Crystal; System; Functional; Remark; Result
amorphous Si3N4 surface with 4.3 NH2 and 4.3 NH groups per nm²; Xe atom (no bond to the surface) of reacted XeF2 (split into Xe (with no bond to the surface) and 2 × F (on Si)), 0.86 nm⁻² coverage; PBEsol ΔSCF on r2SCAN+rVV10 geometries; "not checked against measurements; one small patch, and a learned potential made the glass; the surface is metastable, as it has a lower form; other products may be lower"; shift in Xe 3d5/2 core ionisation energy relative to xenon attached to 2 F in XeF2 gas -4.40 eV
dried amorphous SiO2, with strained, exposed Si and 1.4 free OH per nm²; "Xe atom (in FXe; bonded to F, and to O of the surface) of reacted XeF2 (split into FXe (on O) and F (on Si)), coverage 0.69 per nm²"; r2SCAN ΔSCF on r2SCAN+rVV10 geometries; "not checked against measurements; one small patch, and a learned potential made the glass; the surface is metastable, as it has a lower form; other products may be lower; less sure, as electrons probably drifted into a level that the hole pulls down"; "shift in Xe 3d5/2 core ionisation energy relative to xenon attached to 2 F in XeF2 gas -1.27 eV; final-state term of ΔBE(Xe 3d5/2) vs. gas-phase XeF2 (reference Xe bonded to 2 F) -1.26 eV"